## ScInAl4N6 (Cm), +1.5% biaxial strain in the (010) plane
PBEsol results
longest distance from N to its first shell of neighbours: 2.195 Å
strain normal to the (010) plane: -1.149 %

## zirconium titanium nitride (Zr₅TiN₆) (C2/m), +4.5% uniaxial strain along [001]
PBEsol results
longest distance from N to its first shell of neighbours: 2.360 Å
mean transverse strain: -1.137 %

## tantalum molybdenum chromium nitride (Ta₃Mo₂CrN₆) (C2/m), -2.25% biaxial strain in the (001) plane
PBE results
longest distance from N to its first shell of neighbours: 2.256 Å
strain normal to the (001) plane: 1.127 %

## hafnium niobium vanadium nitride (Hf₂NbVN₄) (C2/m), -1.6% uniaxial strain along [010]
PBEsol results
longest distance from N to its first shell of neighbours: 2.247 Å
mean transverse strain: 0.461 %

## yttrium scandium aluminum nitride (YScAlN₃) (Imm2), at 12 GPa
PBEsol results
longest distance from N to its first shell of neighbours: 2.321 Å
change in volume: -5.292 %

## tantalum niobium vanadium nitride (Ta₂Nb₂V₃N₇) (C2/m), +2.4% biaxial strain in the (001) plane
r2SCAN results
longest distance from N to its first shell of neighbours: 2.430 Å
strain normal to the (001) plane: -2.466 %

## InAl3N4 (Cm), +0.5% uniaxial strain along [001]
PBEsol results
longest distance from N to its first shell of neighbours: 2.121 Å
mean transverse strain: -0.132 %

## InGa3N4 (Amm2), -1% biaxial strain in the (010) plane
PBE results
longest distance from N to its first shell of neighbours: 2.132 Å
strain normal to the (010) plane: 0.621 %

## GeSi₂N₄ (Pm), at 5 GPa
PBEsol results
longest distance from N to its first shell of neighbours: 1.835 Å
change in volume: -2.137 %

## AlB₅N₆ (Amm2), at 1.5 GPa
rev-vdW-DF2 results
longest distance from N to its first shell of neighbours: 1.538 Å
change in volume: -3.932 %

## gallium aluminum nitride (GaAl₃N₄) (Cm), -1.5% biaxial strain in the (001) plane
PBEsol results
longest distance from N to its first shell of neighbours: 1.939 Å
strain normal to the (001) plane: 1.062 %

## Ti2N2S (Cmc21), at 2 GPa
PBEsol results
longest distance from N to its first shell of neighbours: 1.893 Å
change in volume: -5.109 %

## tantalum molybdenum nitride (TaMo₅N₆) (C2/m), +1% biaxial strain in the (001) plane
LDA results
longest distance from N to its first shell of neighbours: 2.197 Å
strain normal to the (001) plane: -0.524 %

## SnZn₄GeSi₂N₈ (P1), -2% biaxial strain in the (001) plane
PBE results
longest distance from N to its first shell of neighbours: 2.101 Å
strain normal to the (001) plane: 1.541 %

## tungsten molybdenum nitride (WMo₇N₈) (P2/m), +1% uniaxial strain along [100]
PBE results
longest distance from N to its first shell of neighbours: 2.228 Å
mean transverse strain: -0.228 %

## tantalum niobium nitride (Ta₃Nb₅N₈) (Pm), at 16 GPa
PBEsol results
longest distance from N to its first shell of neighbours: 2.181 Å
change in volume: -4.101 %

## Sc3Y2Al3N8 (Cm), -2.4% biaxial strain in the (010) plane
r2SCAN results
longest distance from N to its first shell of neighbours: 2.346 Å
strain normal to the (010) plane: 1.834 %

## GeSi₅N₈ (Pm), -1.6% biaxial strain in the (001) plane
PBE results
longest distance from N to its first shell of neighbours: 1.836 Å

## hafnium zirconium titanium nitride (Hf₂Zr₃TiN₆) (Cm), +1% biaxial strain in the (001) plane
PBEsol results
longest distance from N to its first shell of neighbours: 2.314 Å
strain normal to the (001) plane: -0.611 %

## yttrium gallium aluminum nitride (YGaAlN₃) (P2₁), +1.6% uniaxial strain along [010]
PBE results
longest distance from N to its first shell of neighbours: 2.020 Å
mean transverse strain: -0.435 %

## BiSbN₂Cl₂ (Cmmm), at 3 GPa
PBE results
longest distance from N to its first shell of neighbours: 2.275 Å
change in volume: -3.931 %

## orthorhombic magnesium germanium nitride (Pna2₁), +3% biaxial strain in the (001) plane
PBEsol results
longest distance from N to its first shell of neighbours: 2.159 Å
strain normal to the (001) plane: -2.017 %

## scandium indium aluminum nitride (Sc₂InAl₂N₅) (Immm)
PBEsol results
longest distance from N to its first shell of neighbours: 2.274 Å

## scandium indium aluminum nitride (ScInAlN₃) (C2/m), -1.2% biaxial strain in the (100) plane
LDA results
longest distance from N to its first shell of neighbours: 2.399 Å
strain normal to the (100) plane: 1.060 %